DFT results

When GeTeSe (space group C2/m) (at 300 K) is calculated with r2SCAN+rVV10, the phonon thermal conductivity (κph) is 2.3 W m-1 K-1, the isotopically pure lattice thermal conductivity is 2.3 W m-1 K-1, the polycrystalline lattice thermal conductivity (100 nm grain size) is 2.0 W m-1 K-1, the lattice contribution to the thermal diffusivity is 1.7 mm²/s, the volumetric specific heat at constant volume is 1.37 MJ/(m³ K) and the heat-capacity-weighted anharmonic phonon linewidth as a percentage of frequency is 2.7.
When orthorhombic SrTcO3 (at 600 K) is calculated with r²SCAN, the phonon thermal conductivity (κph) is 2.7 W m-1 K-1, the isotopically pure lattice thermal conductivity is 2.7 W m-1 K-1, the polycrystalline lattice thermal conductivity (100 nm grain size) is 2.4 W m-1 K-1, the lattice contribution to the thermal diffusivity is 0.87 mm²/s, the volumetric specific heat at constant volume is 3.14 MJ/(m³ K) and the heat-capacity-weighted anharmonic phonon linewidth as a percentage of frequency is 5.2.
When monoclinic gallium sulfide Ga2S3 (space group Cm) (at 600 K) is calculated with r2SCAN+rVV10, the phonon thermal conductivity (κph) is 3.9 W m-1 K-1, the isotopically pure lattice thermal conductivity is 3.9 W m-1 K-1, the polycrystalline lattice thermal conductivity (100 nm grain size) is 2.7 W m-1 K-1, the lattice contribution to the thermal diffusivity is 2.3 mm²/s, the volumetric specific heat at constant volume is 1.71 MJ/(m³ K) and the heat-capacity-weighted anharmonic phonon linewidth as a percentage of frequency is 2.2.
We ran r²SCAN on orthorhombic Cu2CdSnSe2S2 (space group Fmm2) (at 300 K) and found that its phonon thermal conductivity (κph) is 5.0 W m-1 K-1, its isotopically pure lattice thermal conductivity is 5.1 W m-1 K-1, its polycrystalline lattice thermal conductivity (100 nm grain size) is 2.0 W m-1 K-1, its lattice contribution to the thermal diffusivity is 3.0 mm²/s, its volumetric specific heat at constant volume is 1.71 MJ/(m³ K) and its heat-capacity-weighted anharmonic phonon linewidth as a percentage of frequency is 3.4.
When trigonal cobalt platinum fluoride CoPtF6 (space group P-31c) (at 600 K) is calculated with r2SCAN+U, the phonon thermal conductivity (κph) is 3.1 W m-1 K-1, the isotopically pure lattice thermal conductivity is 3.1 W m-1 K-1, the polycrystalline lattice thermal conductivity (100 nm grain size) is 2.6 W m-1 K-1, the lattice contribution to the thermal diffusivity is 0.95 mm²/s, the volumetric specific heat at constant volume is 3.26 MJ/(m³ K) and the heat-capacity-weighted anharmonic phonon linewidth as a percentage of frequency is 5.4.
We ran r²SCAN on trigonal SrSbAsO6 (space group P312) (at 600 K) and found that its phonon thermal conductivity (κph) is 4.6 W m-1 K-1, its isotopically pure lattice thermal conductivity is 4.6 W m-1 K-1, its polycrystalline lattice thermal conductivity (100 nm grain size) is 3.7 W m-1 K-1, its lattice contribution to the thermal diffusivity is 1.7 mm²/s, its volumetric specific heat at constant volume is 2.79 MJ/(m³ K) and its heat-capacity-weighted anharmonic phonon linewidth as a percentage of frequency is 2.2.
We ran r²SCAN on cubic terbium copper antimonide Tb3Cu3Sb4 (space group I-43d) (at 600 K) and found that its phonon thermal conductivity (κph) is 1.1 W m-1 K-1, its isotopically pure lattice thermal conductivity is 1.1 W m-1 K-1, its polycrystalline lattice thermal conductivity (100 nm grain size) is 0.93 W m-1 K-1, its lattice contribution to the thermal diffusivity is 0.61 mm²/s, its volumetric specific heat at constant volume is 1.88 MJ/(m³ K) and its heat-capacity-weighted anharmonic phonon linewidth as a percentage of frequency is 2.8.
We ran r²SCAN on monoclinic BaLa2IrO6(O2) (space group P2/m) (at 300 K) and found that its phonon thermal conductivity (κph) is 3.1 W m-1 K-1, its isotopically pure lattice thermal conductivity is 3.1 W m-1 K-1, its polycrystalline lattice thermal conductivity (100 nm grain size) is 2.4 W m-1 K-1, its lattice contribution to the thermal diffusivity is 1.3 mm²/s, its volumetric specific heat at constant volume is 2.45 MJ/(m³ K) and its heat-capacity-weighted anharmonic phonon linewidth as a percentage of frequency is 2.4.
We ran r²SCAN on trigonal ordered ZnSe0.2S0.8 (space group P3m1) (at 600 K) and found that its κL along a is 9.0 W m-1 K-1, its lattice contribution to the b-axis thermal conductivity is 9.0 W m-1 K-1 and its c-axis lattice thermal conductivity is 6.7 W m-1 K-1.
When monoclinic iridium phosphide IrP2 (space group P2_1/c) (at 300 K) is calculated with r²SCAN, the κL along a is 50 W m-1 K-1, the lattice contribution to the b-axis thermal conductivity is 55 W m-1 K-1 and the c-axis lattice thermal conductivity is 56 W m-1 K-1.
We ran r²SCAN on Na5Pr4Ge4O16F (space group I-4) (at 300 K) and found that its κL along a is 1.1 W m-1 K-1, its lattice contribution to the b-axis thermal conductivity is 1.1 W m-1 K-1 and its c-axis lattice thermal conductivity is 1.5 W m-1 K-1.
We ran r²SCAN on orthorhombic Ti3GeO8 (space group C222) (at 300 K) and found that its κL along a is 13 W m-1 K-1, its lattice contribution to the b-axis thermal conductivity is 8.9 W m-1 K-1 and its c-axis lattice thermal conductivity is 13 W m-1 K-1.
When Ga5As3S3 (space group Pmm2) (at 600 K) is calculated with r²SCAN, the phonon thermal conductivity (κph) is 6.0 W m-1 K-1, the isotopically pure lattice thermal conductivity is 6.0 W m-1 K-1, the polycrystalline lattice thermal conductivity (100 nm grain size) is 3.5 W m-1 K-1, the lattice contribution to the thermal diffusivity is 3.4 mm²/s, the volumetric specific heat at constant volume is 1.77 MJ/(m³ K) and the heat-capacity-weighted anharmonic phonon linewidth as a percentage of frequency is 2.2.
We ran r²SCAN on orthorhombic dysprosium copper sulfide DyCuS2 (space group Pnma) (at 300 K) and found that its κL along a is 1.8 W m-1 K-1, its lattice contribution to the b-axis thermal conductivity is 2.4 W m-1 K-1 and its c-axis lattice thermal conductivity is 1.7 W m-1 K-1.
When monoclinic Sr2P2Se6 (space group P2_1/c) (at 600 K) is calculated with r2SCAN+rVV10, the κL along a is 0.72 W m-1 K-1, the lattice contribution to the b-axis thermal conductivity is 0.69 W m-1 K-1 and the c-axis lattice thermal conductivity is 0.85 W m-1 K-1.
When orthorhombic Er(SeO3)Cl (space group Pnma) (at 600 K) is calculated with r²SCAN, the κL along a is 0.65 W m-1 K-1, the lattice contribution to the b-axis thermal conductivity is 1.8 W m-1 K-1 and the c-axis lattice thermal conductivity is 1.2 W m-1 K-1.